{"compound": "Hg4S2SeTe", "space_group": "P3m1", "system": "P3m1 order with 20% unlike pairs", "method": "PBE", "a-axis lattice constant [Å]": 4.403, "lattice parameter c [Å]": 14.46, "mass per unit volume [g/cm3]": 7.340, "average distance from each atom to its closest neighbor [Å]": 2.657}
{"compound": "tetragonal Al1 In1 N4 Sc2", "space_group": "#119", "method": "PBEsol", "a-axis lattice constant [Å]": 4.479, "lattice parameter c [Å]": 8.743, "mass per unit volume [g/cm3]": 5.448, "average distance from each atom to its closest neighbor [Å]": 2.130, "minimum first-shell distance around In [Å]": 2.240, "maximum distance from In to its first-shell neighbors [Å]": 2.243}
{"compound": "hexagonal Re1 S2 Se2 W1", "space_group": "#187", "system": "at 2 GPa", "method": "PBE+D3(BJ)", "a-axis lattice constant [Å]": 3.234, "lattice parameter c [Å]": 11.93, "mass per unit volume [g/cm3]": 9.103, "average distance from each atom to its closest neighbor [Å]": 2.454, "minimum first-shell distance around W [Å]": 2.523, "maximum distance from W to its first-shell neighbors [Å]": 2.523}
{"compound": "orthorhombic Cu1 O5 V2", "space_group": "#63", "method": "PBE+U", "a-axis lattice constant [Å]": 3.631, "unit cell dimension b [Å]": 10.23, "lattice parameter c [Å]": 11.59}
{"compound": "cubic ferric chloride (FeCl3)", "space_group": "#221", "system": "at 8 GPa", "method": "PBEsol", "a-axis lattice constant [Å]": 4.501, "mass per unit volume [g/cm3]": 2.953, "average distance from each atom to its closest neighbor [Å]": 2.251, "minimum first-shell distance around Cl [Å]": 2.251, "maximum distance from Cl to its first-shell neighbors [Å]": 2.251, "ΔV/V [%]": -11.27, "experimental value": "FeCl3 (hexagonal, R-3) at ambient pressure: density = 2.9 g/cm³ (298 K)"}
{"compound": "monoclinic Ge3 Si3 Sn2", "space_group": "#6", "system": "+2.4% biaxial strain in the (001) plane", "method": "r2SCAN", "a-axis lattice constant [Å]": 7.286, "unit cell dimension b [Å]": 4.204, "lattice parameter c [Å]": 7.088, "mass per unit volume [g/cm3]": 4.392, "average distance from each atom to its closest neighbor [Å]": 2.472, "minimum first-shell distance around Sn [Å]": 2.575}
{"compound": "orthorhombic Ba1 Cl2 F2 Sr1", "space_group": "#74", "system": "-0.75% uniaxial strain along [001]", "method": "r2SCAN", "a-axis lattice constant [Å]": 6.050, "unit cell dimension b [Å]": 6.092, "lattice parameter c [Å]": 14.08, "mass per unit volume [g/cm3]": 4.272, "average distance from each atom to its closest neighbor [Å]": 2.737, "minimum first-shell distance around Cl [Å]": 3.126}
{"compound": "cubic Ag1 Au1 Mg1 Sn1", "space_group": "#216", "system": "at 3 GPa", "method": "PBEsol", "a-axis lattice constant [Å]": 6.646, "mass per unit volume [g/cm3]": 10.13, "average distance from each atom to its closest neighbor [Å]": 2.878, "minimum first-shell distance around Sn [Å]": 2.878, "maximum distance from Sn to its first-shell neighbors [Å]": 2.878, "ΔV/V [%]": -3.171}
{"compound": "rutile TiO2", "space_group": "P42/mnm", "system": "+1.5% uniaxial strain along [110]", "method": "PBEsol", "a-axis lattice constant [Å]": 4.633, "lattice parameter c [Å]": 2.928, "mass per unit volume [g/cm3]": 4.222, "average distance from each atom to its closest neighbor [Å]": 1.944, "minimum first-shell distance around Ti [Å]": 1.938, "maximum distance from Ti to its first-shell neighbors [Å]": 2.010, "experimental value": "unstrained TiO2 (rutile, P42/mnm): a = 4.599, c = 2.96 Å (single crystal), density = 4.2 g/cm³ (specific gravity)"}
{"compound": "orthorhombic Mo2 S8 V1 W1", "space_group": "#25", "system": "+1.5% biaxial strain in the (001) plane", "method": "PBE+D3(BJ)", "a-axis lattice constant [Å]": 3.196, "unit cell dimension b [Å]": 12.05, "lattice parameter c [Å]": 5.439, "mass per unit volume [g/cm3]": 5.417, "average distance from each atom to its closest neighbor [Å]": 2.377, "minimum first-shell distance around V [Å]": 2.349}
{"compound": "Ge1 O2 Sn1", "system": "two-dimensional structure, +2.4% uniaxial strain along a shortest lattice vector", "method": "PBE", "a-axis lattice constant [Å]": 5.177, "unit cell dimension b [Å]": 5.501, "average distance from each atom to its closest neighbor [Å]": 1.997, "thickness d from the bottommost to the topmost atom [Å]": 2.541, "maximum distance from Ge to its first-shell neighbors [Å]": 1.984, "in-plane strain perpendicular to the loading direction [%]": 0.341}
{"compound": "tetragonal Ge1 Si7", "space_group": "#115", "system": "-3% biaxial strain in the (001) plane", "method": "PBE", "a-axis lattice constant [Å]": 3.780, "lattice parameter c [Å]": 11.25, "mass per unit volume [g/cm3]": 2.781, "average distance from each atom to its closest neighbor [Å]": 2.350, "minimum first-shell distance around Si [Å]": 2.343, "maximum distance from Si to its first-shell neighbors [Å]": 2.385}